| compound | space group | system | method | remark | result | expt. |
|---|---|---|---|---|---|---|
| SiB2N3 | P-6 | - | hybrid DFT (HSE06) | - | calculated electronic band gap 2.57 eV | - |
| La7YO12 | C2/c | (11-1) surface | DFT (r2SCAN) | - | molecular H2 adsorption energy (DFT, r2SCAN) -0.10 eV | - |
| LiSrAlN2 | P21/c | - | DFT (r2SCAN) | - | ΔEf -1.09 eV/atom | - |
| TlPO2F2(101) slab | Cmcm | - | r2SCAN+rVV10 | perhaps lowered by a distortion | surface energy γ 0.34 J m⁻² | - |
| PdSe | P42/mbc | - | hybrid DFT (HSE06) | - | ΔEf -0.50 eV/atom | - |
| Hf8HgZn2C6Bi | Pmm2 | - | DFT (r2SCAN) | - | atomic volume 15.4 Å³/atom | - |
| Li9La2Mg3As7 | P-6 | - | r2SCAN+rVV10 | - | shear modulus of elasticity 34 GPa; modulus of elasticity in tension 84 GPa | - |
| Cu2Cd3Ge4S12 | I-4 | - | DFT (r2SCAN) | - | ρ 4.07 g/cc; E_compound − E_competing phases 31 meV atom⁻¹; E_coh 3.43 eV/atom | - |
| BaPtSb | P63/mmc | (11-24) surface | DFT (r2SCAN) | - | work function 3.48 eV | - |
| CuAlBO4(010) slab | Pnma | - | r2SCAN+U | - | valence band maximum below the vacuum level 5.65 eV | - |
| Bi2(SO4)3 | C2/c | - | DFT (r2SCAN) | - | crystal elongation from the Wulff construction 1.16; degree of flatness of the equilibrium particle shape 1.26; fraction of the Wulff shape covered by the predominant {hkl} family 31 %; average surface energy of the equilibrium crystal shape 0.34 J m⁻²; energy of formation of a 5 nm nanocrystal -1.428 eV/atom; Wulff shape sphericity Ψ 0.90 | - |
| L12 Pt3Al | - | - | DFT (r2SCAN) | - | ρ 17.29 g/cc; E_compound − E_competing phases 18 meV atom⁻¹; E_coh 5.86 eV/atom; total DOS at the Fermi energy 0.69 per eV per atom | Pt3Al (phase not stated): density = 17.453 g/cm³ (X-ray) |
| Pd6Pt3AsTe17 | P3m1 | - | DFT (r2SCAN) | - | magnetic moment per atom 0.00 μB per atom | - |
| PbTiI6 | P-3m1 | - | DFT (r2SCAN) | - | shear modulus of elasticity 2 GPa; modulus of elasticity in tension 6 GPa | - |
| BaSrSiO4 | Pnma | - | DFT (r2SCAN) | - | shear modulus of elasticity 37 GPa; modulus of elasticity in tension 96 GPa | - |
| Mo13C10(001) slab | Immm | - | DFT (r2SCAN) | - | surface energy γ 1.34 J m⁻² | - |
| NiAs2O4 | P4_2/mbc | - | r2SCAN+U | - | average surface energy of the equilibrium crystal shape 0.44 J m⁻²; fraction of the Wulff shape covered by the predominant {hkl} family 52 %; degree of flatness of the equilibrium particle shape 1; crystal elongation from the Wulff construction 1.85; Wulff shape sphericity Ψ 0.86; energy of formation of a 5 nm nanocrystal -1.306 eV/atom | - |
| GaSbO3 | R-3 | - | DFT (r2SCAN) | - | ρ 5.10 g/cc; E_compound − E_competing phases 14 meV atom⁻¹; E_coh 4.51 eV/atom | - |
| Ti18S19 | Cm | - | DFT (r2SCAN) | - | compression modulus 138 GPa | - |
| KBa7V4O16TeI | P1 | - | DFT (r2SCAN) | - | atomic volume 21.5 Å³/atom | - |
| LiCuZnSiS4 | I-4 | - | DFT (r2SCAN) | - | shear modulus of elasticity 31 GPa; modulus of elasticity in tension 81 GPa | - |
| Al2WO6(21-31) slab | P-31m | - | DFT (r2SCAN) | - | surface energy γ 1.60 J m⁻² | - |
| NaLaTi2O6 | R32 | - | DFT (r2SCAN) | - | high-frequency dielectric constant ε∞ (r2SCAN) 5.87 | - |
| PtRuCl6 | Fdd2 | - | r2SCAN+U | - | ΔEf -0.67 eV/atom | - |